Calculated properties

When monoclinic Hg2MnCl6 (space group C2/m) is calculated with r²SCAN+U+rVV10, the shortest Mn–Cl bond length is 2.55 Å and the shortest Hg–Cl bond length is 2.64 Å.

When triclinic C12H8MnN2Se3Sn (space group P-1) is calculated with r²SCAN+rVV10, the average volume per atom is 14 Å^3/atom.

We ran r2SCAN on Pd4Ag2Au3 (space group C2/m) and found that its average Pd Bader charge is 0.01 e, its average Ag Bader charge is 0.22 e and its average Au Bader charge is -0.16 e.

When rhombohedral Hg2SnBr2 (space group R-3m) is calculated with r²SCAN+rVV10, the ΔH_f is -0.4 eV/atom.

We ran r2SCAN on YPdAuSi2 (space group I-4m2) and found that its yttrium 4d density of states at the Fermi energy per eV per yttrium atom is 0.46, its palladium 4d density of states at the Fermi energy per eV per palladium atom is 0.21, its gold 5d density of states at the Fermi energy per eV per gold atom is 0.098 and its silicon 3p density of states at the Fermi energy per eV per silicon atom is 0.24.

When α-Cu2As2O7 is calculated with r²SCAN shifted to the HSE06 gap, the photon energy hν at the 1 per micron onset of direct absorption is 4.31 eV, the calculated absorption edge offset above E_g is 0.12 eV, the photon energy hν at the 10 per micron onset of direct absorption is 4.55 eV, the optical absorption coefficient for vertical transitions at a wavelength of 589 nm is 0.00 per μm and the ideal PCE at 0.5 μm absorber thickness (direct transitions only) is 0.0 %.

When monoclinic AgV2O6H (space group C2/c) is calculated with r2SCAN, the ΔH_f is -1.9 eV/atom.

When Sr4Nb3O10(PO4) (space group P1) is calculated with r²SCAN shifted to the HSE06 gap, the photon energy hν at the 1 per micron onset of direct absorption is 4.23 eV, the calculated absorption edge offset above E_g is 0.67 eV, the photon energy hν at the 10 per micron onset of direct absorption is 5.29 eV, the optical absorption coefficient for vertical transitions at a wavelength of 589 nm is 0.00 per μm and the ideal PCE at 0.5 μm absorber thickness (direct transitions only) is 0.0 %.

We ran r2SCAN on tetragonal Y2IrPd (space group P4/mmm) and found that its yttrium 4d density of states at the Fermi energy per eV per yttrium atom is 0.44, its iridium 5d density of states at the Fermi energy per eV per iridium atom is 0.24 and its palladium 4d density of states at the Fermi energy per eV per palladium atom is 0.18.

When monoclinic C4H8F2O6Pb2S2 (space group C2/c) is calculated with r²SCAN+rVV10, the average Pb Bader charge is 1.60 e, the average H Bader charge is 0.05 e, the average C Bader charge is -0.05 e, the average O Bader charge is -1.40 e, the average S Bader charge is 3.33 e and the average F Bader charge is -0.80 e.

We ran r2SCAN on orthorhombic Y4Pd3Ag (space group Pmm2) and found that its DOS(E_F) is 0.65 per eV per atom.

When tetragonal Ca4Pd3Au (space group P4/mmm) is calculated with r2SCAN, the shortest Ca–Pd bond length is 3.04 Å and the shortest Ca–Au bond length is 3.08 Å.

We ran r²SCAN+U+rVV10 on monoclinic CrH2Cl6 (space group C2/c) and found that its electron effective mass m_e* along the b direction is 8.6 m0, its m_e* at 29° from [101] is 13 m0 and its m_e* at 9° from [10−1] is 18 m0.

We ran r2SCAN on Y3RhAl3Ge2 (space group P-62m) (remark: metallic, and in good metals electrons carry most of the heat) and found that its Wiedemann–Franz estimate of κ_e at room temperature is 17 W/m-K, its bulk/shear modulus ratio is 1.37, its longitudinal acoustic velocity is 5.94 km/s, its shear sound velocity is 3.62 km/s, its average sound velocity is 4.00 km/s, its Debye temperature (Θ_D) is 441 K and its minimum lattice thermal conductivity κ_min is 1.0 W/m-K.

We ran r²SCAN+rVV10 on Cs2SnI5Br (space group I4mm) and found that its ΔH_f is -1.1 eV/atom.

When monoclinic Ta2CoSi2 (space group C2/m) is calculated with r2SCAN, the mean Ta Bader volume is 14.4 Å³, the mean Co Bader volume is 12.6 Å³ and the mean Si Bader volume is 14.2 Å³.

When tetragonal K4CuNi3F12 (space group I4/mmm) is calculated with r²SCAN+U, the E_above_hull is 8 meV/atom and the mass density is 4.00 g/cc.

When tetragonal BiCu2AlS4 (space group I-42m) is calculated with r2SCAN, the elastic stiffness C11 is 95.9 GPa, the elastic stiffness C12 is 73.2 GPa, the elastic stiffness C13 is 61.0 GPa, the elastic stiffness C33 is 82.3 GPa, the elastic stiffness C44 is 9.2 GPa and the elastic stiffness C66 is 3.1 GPa.

When hexagonal BaCaTe2 (space group P6_3/mmc) is calculated with r²SCAN+rVV10, the shortest Ca–Te bond length is 3.21 Å and the shortest Ba–Te bond length is 3.47 Å.

When rhombohedral BaLaON (space group R3m) is calculated with r2SCAN, the effective hole mass parallel to the ab plane is 1.1 m0 and the effective hole mass along the crystallographic c axis is 1.6 m0.

We ran r²SCAN+rVV10 on tetragonal In2BiP (space group I-42d) and found that its average volume per atom is 31 Å^3/atom.

When tetragonal VAgAu2 (space group P4/mmm) is calculated with r2SCAN, the average interband dielectric loss factor ε″ over the 800–2500 nm band is 44.

When KMg4AsP2 (space group P4/mmm) is calculated with r2SCAN, the average volume per atom is 24 Å^3/atom.

When monoclinic Gd2V2O7 (space group C2) is calculated with r²SCAN+U, the magnetic polarization J is 0.14 T.